DFT results

PBEsol on HSE06 geometries gives a Ga atom occupying a Si lattice site neighboring interstitial K in α-quartz SiO2 in P3221 (charge +1, spin 1/2, about C1 symmetry, nucleus: K with 8 O at 2.42 to 3.07 Å, part of the defect, 3.27 Å from the atom with the most spin) (remark: HSE06, which gave the structure, may spread the hole too far; the isotropic part lacks core polarization) an isotropic ³⁹K hyperfine coupling a of -0.22 MHz and an axial ³⁹K hyperfine coupling b (A∥ = a + 2b) of 0.05 MHz.